formula & case & theory & remark & electron kinetic energy at the ionisation cross-section peak (E_peak) [eV] \\
\hline
gaseous 4-CF3C6H4NH2 & name: 4-(trifluoromethyl)aniline & binary-encounter-Bethe (BEB) theory on Hartree-Fock orbitals with an ωB97M-V threshold & not checked against measurements & 89 \\
gaseous SnCl3 & name: tin trichloride & binary-encounter-Bethe (BEB) theory on Hartree-Fock orbitals with an ωB97M-V threshold & not checked against measurements & 68 \\
gaseous SnH2F & name: fluorodihydridotin & binary-encounter-Bethe (BEB) theory on Hartree-Fock orbitals with an ωB97M-V threshold & not checked against measurements & 72 \\
gaseous nBuNH2 & name: butylamine & binary-encounter-Bethe (BEB) theory on Hartree-Fock orbitals with an ωB97M-V threshold & not checked against measurements & 76 \\
gaseous Me2NNH2 & name: 1,1-dimethylhydrazine & binary-encounter-Bethe (BEB) theory on Hartree-Fock orbitals with an ωB97M-V threshold & not checked against measurements & 79 \\
gaseous HCS & name: thioformyl radical & binary-encounter-Bethe (BEB) theory on Hartree-Fock orbitals with an ωB97M-V threshold & not checked against measurements & 66 \\
gaseous Htriaz & name: 1,3-diisopropyltriazene & binary-encounter-Bethe (BEB) theory on Hartree-Fock orbitals with an ωB97M-V threshold & not checked against measurements & 79 \\
gaseous OCH3 & name: methoxy radical & binary-encounter-Bethe (BEB) theory on Hartree-Fock orbitals with an ωB97M-V threshold & not checked against measurements & 90 \\
gaseous CF3O & name: trifluoromethoxy radical & binary-encounter-Bethe (BEB) theory on Hartree-Fock orbitals with an ωB97M-V threshold & not checked against measurements & 127 \\
gaseous SCl & name: sulfur monochloride & binary-encounter-Bethe (BEB) theory on Hartree-Fock orbitals with an ωB97M-V threshold & not checked against measurements & 67 \\
gaseous iPrNH2 & name: isopropylamine & binary-encounter-Bethe (BEB) theory on Hartree-Fock orbitals with an ωB97M-V threshold & not checked against measurements & 77 \\
gaseous SnO2 & name: tin dioxide & binary-encounter-Bethe (BEB) theory on Hartree-Fock orbitals with an ωB97M-V threshold & not checked against measurements & 81 \\
gaseous SFCl & name: chlorofluorosulfur & binary-encounter-Bethe (BEB) theory on Hartree-Fock orbitals with an ωB97M-V threshold & not checked against measurements & 80 \\
gaseous GeF3 & name: trifluorogermyl radical & binary-encounter-Bethe (BEB) theory on Hartree-Fock orbitals with an ωB97M-V threshold & not checked against measurements & 112 \\
gaseous CF3OH & name: trifluoromethanol & binary-encounter-Bethe (BEB) theory on Hartree-Fock orbitals with an ωB97M-V threshold & not checked against measurements & 122 \\
gaseous C4F10 & name: decafluorobutane & binary-encounter-Bethe (BEB) theory on Hartree-Fock orbitals with an ωB97M-V threshold & not checked against measurements; its ionization threshold is unsure & 130 \\
gaseous GeHFCl & name: chlorofluorogermyl radical & binary-encounter-Bethe (BEB) theory on Hartree-Fock orbitals with an ωB97M-V threshold & not checked against measurements & 76 \\
gaseous c-Si6H12 & name: cyclohexasilane & binary-encounter-Bethe (BEB) theory on Hartree-Fock orbitals with an ωB97M-V threshold & not checked against measurements & 58 \\
gaseous GaCl2 & name: gallium dichloride & binary-encounter-Bethe (BEB) theory on Hartree-Fock orbitals with an ωB97M-V threshold & not checked against measurements & 70 \\
gaseous SH & name: sulfanyl radical & binary-encounter-Bethe (BEB) theory on Hartree-Fock orbitals with an ωB97M-V threshold & not checked against measurements & 62 \\
gaseous iPr-amd & name: the neutral radical of the N,N'-diisopropylacetamidinato ligand & binary-encounter-Bethe (BEB) theory on Hartree-Fock orbitals with an ωB97M-V threshold & not checked against measurements & 78 \\
gaseous 1-C4F8 & name: octafluoro-1-butene & binary-encounter-Bethe (BEB) theory on Hartree-Fock orbitals with an ωB97M-V threshold & not checked against measurements & 124 \\
gaseous SnH2Cl & name: chlorodihydridotin & binary-encounter-Bethe (BEB) theory on Hartree-Fock orbitals with an ωB97M-V threshold & not checked against measurements & 60 \\
gaseous GeS & name: germanium monosulfide & binary-encounter-Bethe (BEB) theory on Hartree-Fock orbitals with an ωB97M-V threshold & not checked against measurements & 53 \\
gaseous imidazole & - & binary-encounter-Bethe (BEB) theory on Hartree-Fock orbitals with an ωB97M-V threshold & not checked against measurements & 80 \\
gaseous CF3OCF=CF2 & name: perfluoro(methyl vinyl ether) & binary-encounter-Bethe (BEB) theory on Hartree-Fock orbitals with an ωB97M-V threshold & not checked against measurements & 122 \\
gaseous PhCOOH & name: benzoic acid & binary-encounter-Bethe (BEB) theory on Hartree-Fock orbitals with an ωB97M-V threshold & not checked against measurements & 82 \\
gaseous NO3 & name: the neutral radical of the nitrato ligand & binary-encounter-Bethe (BEB) theory on Hartree-Fock orbitals with an ωB97M-V threshold & not checked against measurements; its ionization threshold is unsure & 112 \\
gaseous PhOMe & name: anisole & binary-encounter-Bethe (BEB) theory on Hartree-Fock orbitals with an ωB97M-V threshold & not checked against measurements & 78 \\
gaseous S2 & name: disulfur & binary-encounter-Bethe (BEB) theory on Hartree-Fock orbitals with an ωB97M-V threshold & not checked against measurements & 62 \\
gaseous CHCl & name: chloromethylene & binary-encounter-Bethe (BEB) theory on Hartree-Fock orbitals with an ωB97M-V threshold & not checked against measurements; a ground state's spin is unsure & 72 \\
gaseous cyclohexanone & - & binary-encounter-Bethe (BEB) theory on Hartree-Fock orbitals with an ωB97M-V threshold & not checked against measurements & 81 \\